DFT results

Formula & Symmetry & System & Functional & Specific surface energy [J m-2] \\
\hline
RbBiSiS$_{4}$ & #14 & (10-2) surface & r2SCAN & 0.17 \\